{"compound": "Sn at the Σ19 (116)[1-10] symmetric tilt grain boundary in bcc Mo", "system": "one solute atom per 0.61 nm²", "method": "RPBE", "remark": "only its sign in r2SCAN was checked against measurements", "Rice-Wang change in the work of separation per solute atom (negative if embrittling) (solute at its most stable site on either fracture surface) [eV]": -1.59}
{"compound": "silicon at the coincidence-lattice interface of rhodium (111) with the titanium-terminated (111) face of TiN", "system": "Γ = 1/1.00 atoms/nm², 16:13 interface supercell, twisted by 13.9°, TiN lattice strained -0.4% and -0.4%", "method": "r2SCAN meta-GGA", "remark": "this method missed its lab check; an idealized interface, with no sites tried inside the TiN; the conductor would break within itself first", "Rice-Wang change in the work of separation per solute atom (negative if embrittling) (solute on the TiN fracture surface) [eV]": 1.01, "change in the work of separation per area (solute on the TiN fracture surface) [J/m²]": 0.16}
{"compound": "interfacial O at coincident Ru(0001)/TiN(001)", "system": "Γ = 1/1.01 atoms/nm², 16:11 interface supercell, twisted by 4.3°, TiN lattice strained 3.1% and -0.2%", "method": "r2SCAN meta-GGA", "remark": "this method missed its lab check; an idealized interface, with no sites tried inside the TiN", "Rice-Wang change in the work of separation per solute atom (negative if embrittling) (solute on the TiN fracture surface) [eV]": -2.00, "change in the work of separation per area (solute on the TiN fracture surface) [J/m²]": -0.32}
{"compound": "O at the Σ9 (221)[1-10] symmetric tilt grain boundary in fcc Cu", "system": "one solute atom per 0.77 nm²", "method": "DFT (PBEsol)", "remark": "only its sign in r2SCAN was checked against measurements", "Rice-Wang change in the work of separation per solute atom (negative if embrittling) (solute at its most stable site on either fracture surface) [eV]": -1.30}
{"compound": "C substituting for Si at the (101) twin boundary in MnP-type NiSi", "system": "one solute atom per 1.01 nm²", "method": "RPBE", "remark": "not checked against measurements; the fracture surfaces are metastable", "Rice-Wang change in the work of separation per solute atom (negative if embrittling) (solute left where the cleavage finds it) [eV]": -0.65}
{"compound": "S substituting for Al at the metastable form of the coincidence interface of Al-terminated θ-CuAl2(001) with N-terminated WC-type TaN(0001)", "system": "Γ = 1/1.08 atoms/nm², 3:15 interface supercell, twisted by 15°, TaN lattice strained 0.1% and -3.7%", "method": "r2SCAN meta-GGA", "remark": "this method missed its lab check; an idealized interface, with no sites tried inside the TaN; the clean interface may be only metastable; a lower structure may exist; the fracture surfaces are metastable; the conductor would break within itself first", "Rice-Wang change in the work of separation per solute atom (negative if embrittling) (solute on the CuAl2 fracture surface) [eV]": -1.80, "change in the work of separation per area (solute on the CuAl2 fracture surface) [J/m²]": -0.27}
{"compound": "W substituting for Al at the Σ3 (112)[11̄0] symmetric tilt grain boundary in NiAl with the CsCl structure", "system": "Γ = 1/0.80 atoms/nm²", "method": "DFT (PBEsol)", "remark": "not checked against measurements", "Rice-Wang change in the work of separation per solute atom (negative if embrittling) (solute at its most stable site on either fracture surface) [eV]": -0.26}
{"compound": "S_Sc at the Σ5 (210)[001] STGB in L1₂ Al₃Sc", "system": "Γ = 1/1.12 atoms/nm²", "method": "DFT (PBEsol)", "remark": "not checked against measurements; a lower, rearranged form isn't counted", "Rice-Wang change in the work of separation per solute atom (negative if embrittling) (solute at its most stable site on either fracture surface) [eV]": -0.96}
{"compound": "manganese at the coincidence-lattice interface of rhodium (111) with the (0001) face of β-phase Si₃N₄", "system": "Γ = 1/1.56 atoms/nm², 25:3 interface supercell, twisted by 30°, Si₃N₄ lattice strained 2% and 2%", "method": "DFT (PBEsol)", "remark": "the same calculation in r2SCAN missed its lab check; an idealized interface, with no sites tried inside the Si3N4; includes a transfer of charge that parted faces wouldn't have", "Rice-Wang change in the work of separation per solute atom (negative if embrittling) (solute on the Si3N4 fracture surface) [eV]": 0.48}
{"compound": "N at the coincidence interface of Mo(110) with N-terminated wurtzite AlN(000-1)", "system": "Γ = 1/0.84 atoms/nm², 6:5 interface supercell, twisted by 19.5°, AlN lattice strained 1.4% and -0.6%", "method": "DFT (PBEsol)", "remark": "the same calculation in r2SCAN missed its lab check; an idealized interface, with no sites tried inside the AlN; includes a transfer of charge that parted faces wouldn't have", "Rice-Wang change in the work of separation per solute atom (negative if embrittling) (solute on the AlN fracture surface) [eV]": 0.35}
{"compound": "chlorine at the coincidence-lattice interface of iridium (111) with the (0001) face of β-phase Si₃N₄", "system": "Γ = 1/1.60 atoms/nm², 25:3 interface supercell, twisted by 30°, Si₃N₄ lattice strained 3.2% and 3.2%", "method": "RPBE", "remark": "the same calculation in r2SCAN missed its lab check; an idealized interface, with no sites tried inside the Si3N4", "Rice-Wang change in the work of separation per solute atom (negative if embrittling) (solute on the Ir fracture surface) [eV]": -2.13}
{"compound": "interstitial B at the Σ5 (210)[001] symmetric tilt grain boundary in fluorite NiSi2", "system": "one solute atom per 1.30 nm²", "method": "RPBE", "remark": "not checked against measurements; the fracture surfaces are metastable; the cut leaves faces that lie above the crystal's plain ones", "Rice-Wang change in the work of separation per solute atom (negative if embrittling) (solute left where the cleavage finds it) [eV]": 0.27}
{"compound": "carbon interstitial impurity at the Σ3 (112)[11̄0] symmetric tilt grain boundary of CsCl-type RhAl", "system": "Γ = 1/0.87 atoms/nm²", "method": "DFT (PBEsol)", "remark": "not checked against measurements", "Rice-Wang change in the work of separation per solute atom (negative if embrittling) (solute left where the cleavage finds it) [eV]": 0.06}
{"compound": "nickel at the coincidence-lattice interface of copper (111) with the nitrogen-terminated (0001) face of WC-type TaN", "system": "Γ = 1/0.66 atoms/nm², 4:3 interface supercell, twisted by 30°, TaN lattice strained -0.6% and -0.6%", "method": "RPBE", "remark": "the same calculation in r2SCAN missed its lab check; an idealized interface, with no sites tried inside the TaN; the fracture surfaces are metastable", "Rice-Wang change in the work of separation per solute atom (negative if embrittling) (solute on the TaN fracture surface) [eV]": 0.24}
{"compound": "O at the fcc Rh Σ5 (210)[001] symmetric tilt GB", "system": "Γ = 1/0.81 atoms/nm²", "method": "r2SCAN meta-GGA", "remark": "only its sign was checked against measurements; the host has moments that may be an artifact", "Rice-Wang change in the work of separation per solute atom (negative if embrittling) (solute at its most stable site on either fracture surface) [eV]": -1.90, "change in the work of separation per area (solute at its most stable site on either fracture surface) [J/m²]": -0.38}
{"compound": "hcp-Ru STGB (112̄1)[11̄00] with O solute", "system": "Γ = 1/0.84 atoms/nm²", "method": "RPBE", "remark": "only its sign in r2SCAN was checked against measurements", "Rice-Wang change in the work of separation per solute atom (negative if embrittling) (solute at its most stable site on either fracture surface) [eV]": -3.84}
{"compound": "Ti at the coincidence interface of Cu(111) with Ti-terminated TiN(111)", "system": "one solute atom per 0.66 nm², matched at 4:3 surface cells, rotated by 30°, TiN strained by -2.4% and -2.4%", "method": "r2SCAN meta-GGA", "remark": "this method missed its lab check; an idealized interface, with no sites tried inside the TiN; the conductor would break within itself first", "Rice-Wang change in the work of separation per solute atom (negative if embrittling) (solute on the Cu fracture surface) [eV]": 0.23, "change in the work of separation per area (solute on the Cu fracture surface) [J/m²]": 0.06}
{"compound": "boron at the coincidence-lattice interface of molybdenum (110) with the nitrogen-terminated (0001) face of WC-type TaN", "system": "Γ = 1/1.05 atoms/nm², 15:14 interface supercell, twisted by 0.4°, TaN lattice strained 1.4% and -0.7%", "method": "RPBE", "remark": "the same calculation in r2SCAN missed its lab check; an idealized interface, with no sites tried inside the TaN; the fracture surfaces are metastable", "Rice-Wang change in the work of separation per solute atom (negative if embrittling) (solute on the Mo fracture surface) [eV]": -0.61}
{"compound": "N at the coincidence interface of Ir(111) with N-terminated WC-type TaN(0001)", "system": "Γ = 1/1.02 atoms/nm², 16:13 interface supercell, twisted by 13.9°, TaN lattice strained 2.7% and 2.7%", "method": "RPBE", "remark": "the same calculation in r2SCAN missed its lab check; an idealized interface, with no sites tried inside the TaN; the fracture surfaces are metastable", "Rice-Wang change in the work of separation per solute atom (negative if embrittling) (solute on the TaN fracture surface) [eV]": -0.63}
{"compound": "Ir Σ5 (001) twist GB (fcc) with F", "system": "Γ = 1/0.74 atoms/nm²", "method": "r2SCAN meta-GGA", "remark": "only its sign was checked against measurements", "Rice-Wang change in the work of separation per solute atom (negative if embrittling) (solute left where the cleavage finds it) [eV]": -2.48, "change in the work of separation per area (solute left where the cleavage finds it) [J/m²]": -0.54}
{"compound": "S substituting for Si at the coincidence interface of Si-terminated CoSi2(111) with bcc Ta(110)", "system": "one solute atom per 1.22 nm², matched at 5:8 surface cells, rotated by 24.7°, Ta strained by 0.5% and -1.5%", "method": "RPBE", "remark": "the same calculation in r2SCAN missed its lab check; an idealized interface, with no sites tried inside the Ta; the conductor would break within itself first", "Rice-Wang change in the work of separation per solute atom (negative if embrittling) (solute on the CoSi2 fracture surface) [eV]": -1.09}
{"compound": "interstitial C at the coincidence interface of Si-terminated CoSi2(111) with β-Si3N4(0001)", "system": "one solute atom per 0.49 nm², matched at 4:1 surface cells, rotated by 0°, Si3N4 strained by -1.2% and -1.2%", "method": "DFT (PBEsol)", "remark": "the same calculation in r2SCAN missed its lab check; an idealized interface, with no sites tried inside the Si3N4; the fracture surfaces are metastable", "Rice-Wang change in the work of separation per solute atom (negative if embrittling) (solute on the CoSi2 fracture surface) [eV]": 0.22}
{"compound": "oxygen at the coincidence-lattice interface of rhodium (111) with the tantalum-terminated (0001) face of WC-type TaN", "system": "Γ = 1/1.00 atoms/nm², 16:13 interface supercell, twisted by 13.9°, TaN lattice strained 1.5% and 1.5%", "method": "RPBE", "remark": "the same calculation in r2SCAN missed its lab check; an idealized interface, with no sites tried inside the TaN; the conductor would break within itself first", "Rice-Wang change in the work of separation per solute atom (negative if embrittling) (solute on the TaN fracture surface) [eV]": -3.06}
{"compound": "N at the coincidence interface of Ru(0001) with N-terminated WC-type TaN(0001)", "system": "Γ = 1/1.01 atoms/nm², 16:13 interface supercell, twisted by 13.9°, TaN lattice strained 2.2% and 2.2%", "method": "DFT (PBEsol)", "remark": "the same calculation in r2SCAN missed its lab check; an idealized interface, with no sites tried inside the TaN; the fracture surfaces are metastable", "Rice-Wang change in the work of separation per solute atom (negative if embrittling) (solute on the Ru fracture surface) [eV]": -2.45}
{"compound": "interstitial H at the coincidence interface of B20 CoSi(001) with bcc Ta(110)", "system": "1.15 nm² of interface per solute atom, supercell with 6:15 surface cells, rotation angle 1°, in-plane strains in Ta of 2.7% and -3.2%", "method": "RPBE", "remark": "the same calculation in r2SCAN missed its lab check; an idealized interface, with no sites tried inside the Ta; the interface was relaxed in a higher electronic state; the host has moments that may be an artifact; the conductor would break within itself first", "Rice-Wang change in the work of separation per solute atom (negative if embrittling) (solute on the CoSi fracture surface) [eV]": 0.16}
{"compound": "rhenium at the coincidence-lattice interface of copper (111) with the (0001) face of β-phase Si₃N₄", "system": "Γ = 1/0.50 atoms/nm², 9:1 interface supercell, twisted by 0°, Si₃N₄ lattice strained -0.3% and -0.3%", "method": "RPBE", "remark": "the same calculation in r2SCAN missed its lab check; an idealized interface, with no sites tried inside the Si3N4; the conductor would break within itself first; the fracture surfaces are metastable", "Rice-Wang change in the work of separation per solute atom (negative if embrittling) (solute on the Cu fracture surface) [eV]": 0.57}
{"compound": "tantalum at the coincidence-lattice interface of molybdenum (110) with the titanium-terminated (111) face of TiN", "system": "Γ = 1/0.98 atoms/nm², 14:13 interface supercell, twisted by 0.8°, TiN lattice strained 0.2% and -2.7%", "method": "DFT (PBEsol)", "remark": "the same calculation in r2SCAN missed its lab check; an idealized interface, with no sites tried inside the TiN", "Rice-Wang change in the work of separation per solute atom (negative if embrittling) (solute on the Mo fracture surface) [eV]": -0.11}
{"compound": "interstitial O at the coincidence interface of Al-terminated θ-CuAl2(001) with TiN(001)", "system": "Γ = 1/0.72 atoms/nm², 1:4 interface supercell, twisted by 0°, TiN lattice strained 0.3% and 0.3%", "method": "RPBE", "remark": "the same calculation in r2SCAN missed its lab check; an idealized interface, with no sites tried inside the TiN", "Rice-Wang change in the work of separation per solute atom (negative if embrittling) (solute on the CuAl2 fracture surface) [eV]": -0.42}
{"compound": "interstitial C at the coincidence interface of NiAl(110) with two sheets of graphene", "system": "one solute atom per 1.04 nm², matched at 9:20 surface cells, rotated by 30°, graphene strained by 0.8% and -1.2%", "method": "RPBE+D4", "remark": "the same calculation in r2SCAN missed its lab check; an idealized interface, with no sites tried inside the graphene", "Rice-Wang change in the work of separation per solute atom (negative if embrittling) (solute on the NiAl fracture surface) [eV]": 0.06}
{"compound": "S segregated to the coincidence interface between Cu(111) and N-terminated wurtzite AlN(0001̄)", "system": "Γ = 1/0.72 atoms/nm², 13:9 interface supercell, twisted by 13.9°, AlN lattice strained -2.2% and -2.2%", "method": "r2SCAN meta-GGA", "remark": "this method missed its lab check; an idealized interface, with no sites tried inside the AlN; the fracture surfaces are metastable; the conductor would break within itself first", "Rice-Wang change in the work of separation per solute atom (negative if embrittling) (solute on the Cu fracture surface) [eV]": -1.93, "change in the work of separation per area (solute on the Cu fracture surface) [J/m²]": -0.43}
{"compound": "Co_Al at the (101)[010] symmetric tilt grain boundary in θ-CuAl₂", "system": "Γ = 1/0.92 atoms/nm²", "method": "r2SCAN meta-GGA", "remark": "not checked against measurements; a lower structure of the clean boundary exists", "Rice-Wang change in the work of separation per solute atom (negative if embrittling) (solute left where the cleavage finds it) [eV]": 0.79, "change in the work of separation per area (solute left where the cleavage finds it) [J/m²]": 0.14, "free-surface segregation energy from a substitutional site in bulk CuAl2 (negative if bound) (solute left where the cleavage finds it) [eV]": 0.04}
{"compound": "silver substituted for molybdenum at the (112)[11̄0] symmetrical tilt grain boundary in C11b-structured MoSi₂", "system": "Γ = 1/0.82 atoms/nm²", "method": "RPBE", "remark": "not checked against measurements", "Rice-Wang change in the work of separation per solute atom (negative if embrittling) (solute at its most stable site on either fracture surface) [eV]": -2.12}